DFT results

Compound & System & Functional & Remark & Result \\
\hline
interstitial H near the a-SiO₂/a-InGaZnO₄ interface (model 2) & d = 0.9 Å from interface 2 into a-SiO₂, bonding: 1 O (q = +1), 1 Zn (q = -1) & hybrid DFT (HSE06) & one site in one model & total spin moment in charge state -1 0.00 μB; nearest-neighbor distance of the H atom, to Zn, charge state -1 1.553 Å; q_IAO(H), charge state -1 -0.52 e \\
interstitial H near the interface of nitrided SiO2 on 4H-SiC(11-20) & d = 3.8 Å from interface 2 into a-SiO₂, bonding: 1 N (q = +1), 1 Si (q = -1) & hybrid DFT (HSE06) & one site in one model; its depth differs with its charge & total spin moment in charge state +1 0.00 μB; nearest-neighbor distance of the H atom, to N, charge state +1 1.028 Å; q_IAO(H), charge state +1 0.33 e \\